Computed values

Within MACE-MPA-0 (machine-learned potential), hexagonal TiC (titanium(IV) carbide) in P-6m2, #187 (keeping the WC lattice) is found to have an elastic constant C44 of 27.13 GPa, a Poisson's ratio (Hill average) of 0.409, a longitudinal speed of sound in a polycrystal of 8.526 km/s, a transverse speed of sound in a polycrystal of 3.340 km/s and an elastic Debye temperature of 519.1 K. When unstrained TiC (Fm-3m) is measured, the Poisson's ratio is 0.19 (bulk value), the longitudinal speed of sound is 10.03 km/s (298 K), the transverse speed of sound is 6.1 km/s (ceramic, 96% dense, pulse-echo ultrasonic) and the Debye temperature is 940 K (from elastic constants). Within MACE-MPA-0 (machine-learned potential), rhombohedral Co4Ga3Ge in R-3m, #166 (keeping the Co4Ga3Sn lattice) is found to have an elastic constant C44 of 36.79 GPa, a Poisson's ratio (Hill average) of 0.330, a longitudinal speed of sound in a polycrystal of 4.412 km/s, a transverse speed of sound in a polycrystal of 2.223 km/s and an elastic Debye temperature of 317.4 K. Within PET-OMat-S (machine-learned potential), trigonal BaMn2F6 in P-31m, #162 is found to have an elastic constant C44 of 26.53 GPa, a Poisson's ratio (Hill average) of 0.342, a longitudinal speed of sound in a polycrystal of 4.527 km/s, a transverse speed of sound in a polycrystal of 2.216 km/s and an elastic Debye temperature of 285.9 K. trigonal InGa3SbAs3 in P3m1, #156 was studied in PET-OMat-S (machine-learned potential), where its elastic constant C44 equals 23.12 GPa, its Poisson's ratio (Hill average) equals 0.265, its Vickers hardness (empirical estimate) equals 4.265 GPa, its longitudinal speed of sound in a polycrystal equals 4.127 km/s, its transverse speed of sound in a polycrystal equals 2.334 km/s and its elastic Debye temperature equals 258.1 K. Within r2SCAN, chalcopyrite cadmium tin diarsenide is found to have an elastic constant C44 of 34.91 GPa, a Poisson's ratio (Hill average) of 0.299, a longitudinal speed of sound in a polycrystal of 4.001 km/s, a transverse speed of sound in a polycrystal of 2.142 km/s and an elastic Debye temperature of 233.5 K. Experiment gives it a transverse speed of sound of 2.06 km/s and a Debye temperature of 234.4 K (T -> 0 K). tetragonal TaNbCo3Al3 in P4mm, #99 was studied in MACE-MPA-0 (machine-learned potential), where its elastic constant C44 equals 93.40 GPa, its Poisson's ratio (Hill average) equals 0.319, its longitudinal speed of sound in a polycrystal equals 5.751 km/s, its transverse speed of sound in a polycrystal equals 2.968 km/s and its elastic Debye temperature equals 411.1 K. Within SevenNet-l3i5 (machine-learned potential), Ti3Cu2In3 in P-62m is found to have an elastic constant C44 of 41.38 GPa, a Poisson's ratio (Hill average) of 0.343, a longitudinal speed of sound in a polycrystal of 4.348 km/s, a transverse speed of sound in a polycrystal of 2.126 km/s and an elastic Debye temperature of 272.2 K. Within PET-OMat-S (machine-learned potential), tetragonal La2Rh4FeP3 in P-4m2, #115 is found to have an elastic constant C44 of 75.78 GPa, a Poisson's ratio (Hill average) of 0.312, a longitudinal speed of sound in a polycrystal of 5.333 km/s, a transverse speed of sound in a polycrystal of 2.788 km/s and an elastic Debye temperature of 360.4 K. Within PBEsol, trigonal Li3AcBi2 in P-3m1, #164 is found to have an elastic constant C44 of 27.68 GPa, a Poisson's ratio (Hill average) of 0.217, a longitudinal speed of sound in a polycrystal of 3.172 km/s, a transverse speed of sound in a polycrystal of 1.907 km/s and an elastic Debye temperature of 214.7 K. tetragonal ScNbP2 in P4/mmm, #123 was studied in PET-OMAD-S (machine-learned potential), where its elastic constant C44 equals 32.38 GPa, its Poisson's ratio (Hill average) equals 0.302, its longitudinal speed of sound in a polycrystal equals 6.436 km/s, its transverse speed of sound in a polycrystal equals 3.425 km/s and its elastic Debye temperature equals 446.5 K. cubic MnSi (manganese silicide) in P2_13, #198 (keeping the WSi lattice) was studied in PBEsol, where its elastic constant C44 equals 58.85 GPa, its largest spin moment on one atom equals 2.210 μB, its Poisson's ratio (Hill average) equals 0.111, its longitudinal speed of sound in a polycrystal equals 5.327 km/s, its transverse speed of sound in a polycrystal equals 3.523 km/s and its elastic Debye temperature equals 473.4 K. Experimentally, unstrained MnSi (B20, P213) has an ordered moment of 0.4 μB (for Mn, approximate, helical ordered state) and a Debye temperature of 660 K (from elastic constants). Within SevenNet-l3i5 (machine-learned potential), trigonal NbGeC2 in P3m1, #156 is found to have an elastic constant C44 of 48.59 GPa, a Poisson's ratio (Hill average) of 0.332, a longitudinal speed of sound in a polycrystal of 6.744 km/s, a transverse speed of sound in a polycrystal of 3.382 km/s and an elastic Debye temperature of 475.4 K. trigonal Au2Pt7 in P-31m, #162 (keeping the Ru2Pt7 lattice) was studied in MACE-MPA-0 (machine-learned potential), where its elastic constant C44 equals 57.96 GPa, its Poisson's ratio (Hill average) equals 0.395, its longitudinal speed of sound in a polycrystal equals 4.271 km/s, its transverse speed of sound in a polycrystal equals 1.777 km/s and its elastic Debye temperature equals 241.7 K. Within PET-OMat-S (machine-learned potential), tetragonal Mg2Cd3S4Se in I-4m2, #119 is found to have an elastic constant C44 of 25.60 GPa, a Poisson's ratio (Hill average) of 0.346, a longitudinal speed of sound in a polycrystal of 4.442 km/s, a transverse speed of sound in a polycrystal of 2.157 km/s and an elastic Debye temperature of 244.7 K. Within PET-OMat-S (machine-learned potential), tetragonal Mn3FeCo4 in P4/mmm, #123 is found to have an elastic constant C44 of 116.0 GPa, a Poisson's ratio (Hill average) of 0.260, a longitudinal speed of sound in a polycrystal of 5.933 km/s, a transverse speed of sound in a polycrystal of 3.378 km/s and an elastic Debye temperature of 493.1 K. Within SevenNet-0 (machine-learned potential), trigonal Hg2Cd6S7Se in P3m1, #156 is found to have an elastic constant C44 of 10.75 GPa, a Poisson's ratio (Hill average) of 0.381, a longitudinal speed of sound in a polycrystal of 3.503 km/s, a transverse speed of sound in a polycrystal of 1.535 km/s and an elastic Debye temperature of 172.1 K. tetragonal Ti2PdSb3 in P-4m2, #115 was studied in PET-OMat-S (machine-learned potential), where its elastic constant C44 equals 35.47 GPa, its Poisson's ratio (Hill average) equals 0.339, its longitudinal speed of sound in a polycrystal equals 4.300 km/s, its transverse speed of sound in a polycrystal equals 2.122 km/s and its elastic Debye temperature equals 259.3 K. rhombohedral Mg2AuCu3 in R-3m, #166 was studied in PET-OMat-S (machine-learned potential), where its elastic constant C44 equals 29.36 GPa, its Poisson's ratio (Hill average) equals 0.337, its longitudinal speed of sound in a polycrystal equals 4.182 km/s, its transverse speed of sound in a polycrystal equals 2.076 km/s and its elastic Debye temperature equals 277.6 K. Within MACE-MPA-0 (machine-learned potential), tetragonal Mn5SeTe4 in I-4m2, #119 (remark: not the ground state) is found to have an elastic constant C44 of 17.09 GPa, a Poisson's ratio (Hill average) of 0.351, a longitudinal speed of sound in a polycrystal of 3.502 km/s, a transverse speed of sound in a polycrystal of 1.679 km/s and an elastic Debye temperature of 177.7 K. Within PET-OMat-S (machine-learned potential), tetragonal Mn4Pt5 in I4/mmm, #139 is found to have an elastic constant C44 of 68.26 GPa, a Poisson's ratio (Hill average) of 0.338, a longitudinal speed of sound in a polycrystal of 3.821 km/s, a transverse speed of sound in a polycrystal of 1.891 km/s and an elastic Debye temperature of 255.7 K. Zr2TiGe2 in P4/mbm was studied in PET-OMAD-S (machine-learned potential), where its elastic constant C44 equals 90.62 GPa, its Poisson's ratio (Hill average) equals 0.268, its longitudinal speed of sound in a polycrystal equals 5.489 km/s, its transverse speed of sound in a polycrystal equals 3.090 km/s and its elastic Debye temperature equals 391.1 K. tetragonal NbRu2Ni in P4/mmm, #123 was studied in SevenNet-0 (machine-learned potential), where its elastic constant C44 equals 19.96 GPa, its Poisson's ratio (Hill average) equals 0.436, its longitudinal speed of sound in a polycrystal equals 5.107 km/s, its transverse speed of sound in a polycrystal equals 1.718 km/s and its elastic Debye temperature equals 240.5 K. Within SevenNet-l3i5 (machine-learned potential), trigonal InAl5AsSb5 in P3m1, #156 is found to have an elastic constant C44 of 15.34 GPa, a Poisson's ratio (Hill average) of 0.338, a Vickers hardness (empirical estimate) of 2.623 GPa, a longitudinal speed of sound in a polycrystal of 4.075 km/s, a transverse speed of sound in a polycrystal of 2.016 km/s and an elastic Debye temperature of 216.3 K. Within PET-MAD-S 1.6 (machine-learned potential), tetragonal Hf4MoN4 in I4/m, #87 is found to have an elastic constant C44 of 120.4 GPa, a Poisson's ratio (Hill average) of 0.282, a longitudinal speed of sound in a polycrystal of 5.499 km/s, a transverse speed of sound in a polycrystal of 3.029 km/s and an elastic Debye temperature of 434.6 K. Within PET-OMat-S (machine-learned potential), tetragonal Fe2Co5Ni2Si in P4/mmm, #123 is found to have an elastic constant C44 of 108.2 GPa, a Poisson's ratio (Hill average) of 0.323, a longitudinal speed of sound in a polycrystal of 5.909 km/s, a transverse speed of sound in a polycrystal of 3.021 km/s and an elastic Debye temperature of 453.3 K. Within PET-MAD-S 1.6 (machine-learned potential), tetragonal SnCd4SeTe4 in I4/mmm, #139 is found to have an elastic constant C44 of 21.19 GPa, a Poisson's ratio (Hill average) of 0.289, a longitudinal speed of sound in a polycrystal of 3.468 km/s, a transverse speed of sound in a polycrystal of 1.888 km/s and an elastic Debye temperature of 206.7 K. Within PET-OMat-S (machine-learned potential), tetragonal Ba2OsN2 in I4/mmm, #139 is found to have an elastic constant C44 of 14.98 GPa, a Poisson's ratio (Hill average) of 0.326, a longitudinal speed of sound in a polycrystal of 3.586 km/s, a transverse speed of sound in a polycrystal of 1.822 km/s and an elastic Debye temperature of 212.0 K. Within r2SCAN, rhombohedral LuInO3 in R3c, #161 is found to have an elastic constant C44 of 68.29 GPa, a Poisson's ratio (Hill average) of 0.324, a longitudinal speed of sound in a polycrystal of 5.494 km/s, a transverse speed of sound in a polycrystal of 2.805 km/s and an elastic Debye temperature of 395.8 K. Within MACE-MPA-0 (machine-learned potential), Fe6PtPdMn2 in P4mm is found to have an elastic constant C44 of 106.7 GPa, a Poisson's ratio (Hill average) of 0.298, a longitudinal speed of sound in a polycrystal of 4.748 km/s, a transverse speed of sound in a polycrystal of 2.549 km/s and an elastic Debye temperature of 366.1 K. Within SevenNet-0 (machine-learned potential), rhombohedral Ti2V3Mo in R-3m, #166 (remark: doubtful: it relaxed to a cell whose proportions differ from the given one's by over 8%) is found to have an elastic constant C44 of 32.91 GPa, a Poisson's ratio (Hill average) of 0.403, a longitudinal speed of sound in a polycrystal of 5.684 km/s, a transverse speed of sound in a polycrystal of 2.292 km/s and an elastic Debye temperature of 310.7 K. tetragonal Nb2RuMo in P4/mmm, #123 was studied in PBEsol (remark: doubtful: differences from other cells or methods may come from unequal k-meshes, smearings or other settings), where its elastic constant C44 equals 81.09 GPa. tetragonal CoPt3Al12 in P4/mmm, #123 was studied in EAM (force field), where its elastic constant C44 equals 60.12 GPa, its Poisson's ratio (Hill average) equals 0.339, its longitudinal speed of sound in a polycrystal equals 5.504 km/s, its transverse speed of sound in a polycrystal equals 2.717 km/s and its elastic Debye temperature equals 365.9 K.